Calculated properties

Formula	Symmetry	System	Functional	Mean outward shift of the defect site's first shell of neighbours [Å]	Largest shift of a host atom [Å]
Li2HgBr4	I-42m	neutral Hg-on-Li antisite, 35 atoms per supercell	r²SCAN	0.394	0.412
ordered CdS0.875Se0.125	Pmm2	neutral vacancy on the S sublattice (site 1 of 5), 32 atoms per supercell	r²SCAN	-0.352	0.379
ordered NbW2.5Mo2.5	C2/m	neutral vacancy on the W sublattice (next to 6 Mo and 2 W), 36 atoms per supercell	r²SCAN	0.006	0.029
LaFe	P63/mmc	neutral vacancy on the Fe sublattice (site 1 of 2), 32 atoms per supercell	PBEsol	-0.105	0.105